{"compound": "Ti2Pt6B", "space_group": "Fm-3m", "system": "on the lattice of Ti2Co6B", "method": "TM", "density of electronic states g(E) within roughly 0.2 eV on either side of the Fermi level [states/eV per atom]": 0.980}
{"compound": "Au2SnSb", "space_group": "P-6m2", "method": "TPSS", "density of electronic states g(E) within roughly 0.2 eV on either side of the Fermi level [states/eV per atom]": 0.418}
{"compound": "Pt2Cu2Mn", "space_group": "R-3m", "system": "on the lattice of Pt2Cu2Al", "method": "DFT (PBEsol)", "density of electronic states g(E) within roughly 0.2 eV on either side of the Fermi level [states/eV per atom]": 0.755, "spin polarization near E_F [%]": -29.09, "Hill shear modulus [GPa]": 72.04, "VRH-averaged elastic modulus E [GPa]": 190.5, "stiffness matrix element C11 [GPa]": 289.8, "stiffness matrix element C12 [GPa]": 108.9}
{"compound": "In4Pb", "space_group": "P-3m1", "method": "DFT (PBEsol)", "density of electronic states g(E) within roughly 0.2 eV on either side of the Fermi level [states/eV per atom]": 0.443}
{"compound": "UNiC2", "space_group": "P4/nmm", "method": "r2SCAN meta-GGA", "density of electronic states g(E) within roughly 0.2 eV on either side of the Fermi level [states/eV per atom]": 0.438, "spin polarization near E_F [%]": 36.00, "highest spin magnetic moment among all atomic sites [μB]": 1.008}
{"compound": "RuNiSi", "space_group": "P4/nmm", "method": "optB88-vdW", "density of electronic states g(E) within roughly 0.2 eV on either side of the Fermi level [states/eV per atom]": 1.115, "spin polarization near E_F [%]": -24.72, "highest spin magnetic moment among all atomic sites [μB]": 0.572}
{"compound": "Co", "space_group": "Pm-3n", "method": "HSE06 hybrid DFT", "remark": "doubtful: the run may have ended in a false, metastable or unconverged electronic or spin state", "density of electronic states g(E) within roughly 0.2 eV on either side of the Fermi level [states/eV per atom]": 0.368, "spin polarization near E_F [%]": -43.21, "stiffness matrix element C11 [GPa]": 242.0, "stiffness matrix element C12 [GPa]": 57.86, "stiffness matrix element C44 [GPa]": -43.03, "highest spin magnetic moment among all atomic sites [μB]": 2.219, "experiment": "Co (P63/mmc): ordered moment 1.72 μB (for Co, 0 K, neutron diffraction)"}
{"compound": "V2Se", "space_group": "P4/nmm", "method": "HSE06+D3(BJ)", "density of electronic states g(E) within roughly 0.2 eV on either side of the Fermi level [states/eV per atom]": 0.455}